Simulation summary

1. Ba2GeTe2Se2(1 0 -1) surface in P21/m, top layer Ba, then Te: r2SCAN+rVV10 E_surf 0.3 J/m2
2. Cu2CaSrAs2(10-12) surface in P-3m1, top layer As, then Cu: r²SCAN E_surf 0.9 J/m2